Simulation summary

## intermetallic WAl$_{4}$ (space group No. 8)
DFT (r2SCAN) results
E$_{form}$: -0.2 eV per atom

## intermetallic Ba$_{3}$Pd$_{2}$ (space group No. 164)
DFT (r2SCAN) results
E$_{form}$: -0.5 eV per atom

## SrTaN$_{2}$ (strontium tantalum nitride) (space group No. 166)
DFT (r2SCAN) results
E$_{form}$: -1.2 eV per atom

## NaAgTiSe$_{3}$ (sodium silver titanium selenide) (space group No. 162)
r2SCAN+rVV10 results
E$_{form}$: -1.0 eV per atom

## NaLiBe$_{2}$As$_{2}$ (sodium lithium beryllium arsenide) (space group No. 129)
DFT (r2SCAN) results
E$_{form}$: -0.5 eV per atom

## Li$_{2}$CrTi$_{9}$N$_{12}$ (lithium chromium titanium nitride) (space group No. 65)
DFT (r2SCAN) results
E$_{form}$: -1.7 eV per atom

## ZrNb$_{13}$N (zirconium niobium nitride) (space group No. 129)
DFT (r2SCAN) results
E$_{form}$: -0.2 eV per atom

## ZnGa2SiN4 (space group I-4)
hybrid DFT (HSE06) results
E$_{form}$: -0.7 eV per atom